Calculated properties

Formula; Space group; Method; CIE 1976 lightness; Redness (a*); b* coordinate in CIELAB colour space; Chroma in the CIE L*a*b* colour space
Al5Ag4Ca2; Fmmm; r2SCAN; 81; 1; 0.00; 1
TiPd4Pt; C2/m; r2SCAN; 84; 1; -1; 2
CuBaGe2; R-3m; r2SCAN; 75; 2; -2; 3
Mg3Rh3Ge; R-3m; r2SCAN; 81; -3; 2; 4
Pd7Zn; Fm-3m; r2SCAN; 85; 2; 5; 5
SnCa3; P63/mmc; r2SCAN; 79; -9; 6; 10
Sr6Si2ON; Fm-3m; r²SCAN+rVV10; 60; -3; -5; 5
barium titanium selenide; P63/mmc; r²SCAN+rVV10; 60; 5; 0.00; 5
Bi2SnSc6Te3; C2/m; r²SCAN+rVV10; 69; 1; 1; 1
Au2Pd8Ge; C2/m; r2SCAN; 83; 0.00; 5; 5
In5Au2Sc4; P2/m; r2SCAN; 78; 1; 4; 4
RhPd2In3; P4/mmm; r2SCAN; 71; 5; 4; 7
MoGa5; P6322; r2SCAN; 80; 0.00; -2; 2
Pd8Si2Sb; C2/m; r2SCAN; 78; -1; 4; 4
ordered Sn0.2Ge0.8Te; Immm; r²SCAN+rVV10; 91; 2; -2; 3
Ga6Y2Ba; P6/mmm; r2SCAN; 70; 6; 0.00; 6
ordered Hf1.5Zr0.5Rh; P4mm; r2SCAN; 80; -5; 6; 7
PtBi2Se; R-3m; r²SCAN+rVV10; 88; -3; 4; 5
Y4Bi3Te; I4/mmm; r²SCAN+rVV10; 68; -1; -1; 1
Pd6AuH3; P1; r2SCAN; 82; 0.00; 4; 4
Ga4Y3; Cmcm; r2SCAN; 73; 1; 0.00; 1
Pt8MgY3; R3m; r2SCAN; 81; -6; -1; 6
PbLuH; P-6m2; r2SCAN; 77; -2; -4; 4
Pt7ScLa2P3; I-4m2; r2SCAN; 77; -2; 7; 7